Calculated properties

According to DFT-HSE06, a neutral Zr-on-Ni antisite defect (ZrNi) in Zr4NiCu in I422 (24-atom supercell, referenced to the pure elements) (remark: doubtful: it includes the strain energy of another functional's geometry) has an energy of formation of 1.99 eV. At the r2SCAN+SOC level, a neutral Nb-on-Pd antisite defect (NbPd) in Ta2Nb5Pd in I4/mmm (32-atom supercell, referenced to the pure elements) shows an energy of formation of 0.46 eV. According to DFT-PBEsol, a neutral He interstitial in Al2CO in I-42d (32-atom cell, from the pure elements) has an energy of formation of 2.20 eV. According to PET-OMat-S (machine-learned potential), a neutral Ir self-interstitial (Ir_i) in SrIr2Si2 in I4/mmm (25-atom supercell, referenced to the pure elements) has an energy of formation of 2.45 eV. According to SevenNet-l3i5 (machine-learned potential), neutral N at an interstitial site (N_i) in RhCu7 in Fm-3m (supercell of 32 atoms, under rhodium-rich conditions) has an energy of formation of 0.99 eV. At the N12 level, a neutral Si self-interstitial (Si_i) in PdSi2P3 in Imm2 (30-atom supercell, referenced to the pure elements) (remark: doubtful: it includes the strain energy of another functional's geometry) shows an energy of formation of 1.74 eV. According to r2SCAN+D3(BJ)+SOC, a neutral Pd vacancy defect (VPd) (next to 4 Pd and 8 Pt) in IrPt4Pd3 in C2/m (32-atom supercell, referenced to the pure elements) (remark: doubtful: it includes the strain energy of another functional's geometry) has an energy of formation of 1.44 eV. According to DFT-HSE06, a neutral Pb vacancy defect (VPb) (site 3 of 3) in Pb5Sn2S7 in P-1 (28-atom supercell, referenced to the pure elements) (remark: doubtful: it includes the strain energy of another functional's geometry) has an energy of formation of 1.44 eV. According to DFT-PBEsol, a neutral Y-on-Ru antisite defect (YRu) in KYRuH6 in F-43m (72-atom supercell, referenced to the pure elements) has an energy of formation of 2.69 eV. According to PET-OMAD-S (machine-learned potential), a neutral Ge vacancy (4-fold site) in GeS in Amm2 (24-atom cell, Ge-rich) (remark: doubtful: it includes the strain energy of another functional's geometry) has an energy of formation of 1.43 eV. According to PET-OMat-S (machine-learned potential), a neutral Sc vacancy defect (VSc) in Sc3Pd2NiSn3 in P-62m (27-atom supercell, referenced to the pure elements) has an energy of formation of 2.33 eV. According to DFT-PBEsol, a neutral Sr self-interstitial (Sr_i) in SrMg2Sn2 in P4/nmm (30-atom supercell, referenced to the pure elements) has an energy of formation of 1.77 eV. According to DFT-PBEsol, a neutral In interstitial in InAl5PAs5 in P1 (36-atom cell, from the pure elements) (remark: doubtful) has an energy of formation of 3.79 eV. At the DFT-PBEsol level, a neutral Pt-on-Eu antisite defect (PtEu) in EuPtSi in P213 (24-atom supercell, referenced to the pure elements) shows an energy of formation of 2.67 eV. At the DFT-r2SCAN level, neutral C at an interstitial site (C_i) in Ca3Ag2Al7 in R-3m (48-atom supercell, referenced to the pure elements) shows an energy of formation of 1.79 eV. According to SG4, neutral C at an interstitial site (C_i) in V15Rh in Pm-3m (supercell of 32 atoms, under vanadium-rich conditions) (remark: doubtful: it includes the strain energy of another functional's geometry) has an energy of formation of -0.83 eV. According to DFT-HSE06, a neutral vanadium vacancy defect (Va_V) (site 3 of 4) in V15Ru in Pm-3m (supercell of 32 atoms, under ruthenium-rich conditions) (remark: doubtful: it includes the strain energy of another functional's geometry) has an energy of formation of 2.79 eV. At the r2SCAN+SOC level, a neutral As vacancy defect (VAs) (site 1 of 5) in GaAl6P2As5 in Imm2 (28-atom supercell, referenced to the pure elements) (remark: doubtful: it includes the strain energy of another functional's geometry) shows an energy of formation of 4.24 eV. According to DFT-HSE06, a neutral Zr vacancy (site 1 of 3) in Hf4Zr3C2N5 in P1 (42-atom cell, from the pure elements) (remark: doubtful: it includes the strain energy of another functional's geometry) has an energy of formation of 2.81 eV. At the DFT-PBEsol level, a neutral Sc self-interstitial (Sc_i) in LaY2ScP4 in P2/m (32-atom supercell, referenced to the pure elements) shows an energy of formation of 1.67 eV. According to DFT-HSE06, a neutral Li interstitial in InGa5P3As3 in P3m1 (36-atom cell, from the pure elements) (remark: doubtful: it includes the strain energy of another functional's geometry) has an energy of formation of 0.72 eV. According to MACE-MPA-0 (machine-learned potential), neutral O at an interstitial site (O_i) in CdS in R3m (supercell of 40 atoms, under sulfur-rich conditions) has an energy of formation of -0.07 eV. At the DFT-PBEsol level, a neutral C-on-Ge antisite defect (CGe) (site 2 of 7) in Ge7C in Imm2 (supercell of 32 atoms, under carbon-rich conditions) shows an energy of formation of 2.60 eV. According to DFT-PBEsol, a neutral In vacancy defect (VIn) (next to 2 N) in In2Ga2N3As in Cm (32-atom supercell, referenced to the pure elements) has an energy of formation of 0.44 eV. At the PET-OMat-S (machine-learned potential) level, a neutral As vacancy (site 1 of 2) in RbKPb2As2 in P3m1 (24-atom cell, from the pure elements) shows an energy of formation of 0.91 eV. At the SevenNet-0 (machine-learned potential) level, a neutral Zr vacancy defect (VZr) in ZrMnPt2 in P4/mmm (32-atom supercell, referenced to the pure elements) shows an energy of formation of 2.87 eV. According to TM, a neutral Zr vacancy (site 1 of 2) in Zr2Nb2WC5 in Cm (30-atom cell, from the pure elements) (remark: doubtful: it includes the strain energy of another functional's geometry) has an energy of formation of 6.95 eV. According to DFT-PBEsol, a neutral P vacancy defect (VP) (site 1 of 4) in In7GaP4As4 in R3m (48-atom supercell, referenced to the pure elements) has an energy of formation of 2.54 eV. According to MACE-MPA-0 (machine-learned potential), a neutral Ni vacancy defect (VNi) in Sc4PdNi2Ag in R-3m (32-atom supercell, referenced to the pure elements) has an energy of formation of 1.36 eV. At the PET-OMAD-S (machine-learned potential) level, a neutral Sn vacancy defect (VSn) (next to 1 Ge and 3 Si) in Si3Ge2Sn in Pm (24-atom supercell, referenced to the pure elements) shows an energy of formation of 1.39 eV. According to DFT-r2SCAN, a neutral Sc vacancy defect (VSc) (14-fold site) in Sc3PdAg2 in P4/mmm (24-atom supercell, referenced to the pure elements) has an energy of formation of 1.99 eV. According to r2SCAN+D3(BJ), a neutral Hf-on-Ti antisite defect (HfTi) in HfWTi2O8 in C2 (36-atom supercell, referenced to the pure elements) has an energy of formation of -1.06 eV.